Computed values

Ni5Zn3B2(110) slab (#127), slab: large by learned potential, on a structure that it relaxed and DFT didn't -> E_ads(H) from an ML potential on its own relaxed geometry without DFT relaxation -0.54 eV, ML-potential ΔE_ads(CO) on the ML-relaxed, not DFT-relaxed, structure -1.36 eV, machine-learning force field (MLFF) ΔE_ads(H) − ΔE_ads(CO) after MLFF relaxation with no DFT refinement 0.82 eV
Th3ZrNi4 (Pmm2) by DFT (r2SCAN) -> bulk modulus 95 GPa
YAlSi2 (#164) by DFT (r2SCAN) -> volumetric mass density 3.63 g/cm3, energy relative to the most stable decomposition products 13 meV per atom, cohesive energy per atom 4.75 eV per atom, total DOS at the Fermi energy 0.26 per eV per atom
Ba2AgP (Fm-3m) by hybrid DFT (HSE06) -> calculated minimum vertical gap between the valence and conduction bands 0.90 eV, calculated Eg^SOC 0.60 eV
Fe4As2O9 (#150) by r2SCAN+U -> shear modulus of elasticity 24 GPa, Young's modulus 61 GPa
Pb4O3I2 (#55) by r2SCAN+rVV10 -> magnetic moment 0.0 Bohr magnetons per atom
Pd5ZnI (#123) by DFT (r2SCAN) -> bulk modulus 107 GPa
KNa2Sc4Cu5Sn5 (#156) by r2SCAN+rVV10 -> volumetric mass density 4.88 g/cm3, energy relative to the most stable decomposition products 69 meV per atom, cohesive energy per atom 3.84 eV per atom, total DOS at the Fermi energy 0.38 per eV per atom
RaSiO3 (#15) by DFT (r2SCAN) -> bulk modulus 63 GPa
Ag2CdSn3Se2S6 (R-3m) by r2SCAN+rVV10 -> shear modulus of elasticity 22 GPa, Young's modulus 60 GPa
Y2C2Te (#63) by r2SCAN+rVV10 -> shear modulus of elasticity 45 GPa, Young's modulus 115 GPa
Mn2Au2OS3 (#156) by DFT (r2SCAN) -> shear modulus of elasticity 21 GPa, Young's modulus 58 GPa